Calculated properties

gas-phase dissociative ionization e⁻ + SiHMe(OEt) → SiH(OEt)⁺ + CH3 + 2 e⁻; r2SCAN-D4//ωB97X-D3(BJ) (remark: not checked against measurements); thermodynamic energy threshold E_thr at 0 K 10.39 eV